ωB97X-D3(BJ) predicts that the gas-phase protolysis Pt(MeCp)(CH3)3 + CH3SH → Pt(CH3S)(MeCp)(CH3)2 + CH4 has an interatomic distance R(Pt-S) of the newly created bond in the first product of 2.29 Å, a Mayer bond order (MBO) of the newly formed Pt–S bond in the first product of 0.90, a Hirshfeld charge of Pt in the first product of 0.47 e, a r(H–C) for the bond formed in the second product of 1.10 Å and a H-C Mayer BO (bond formed, product 2) of 1.00.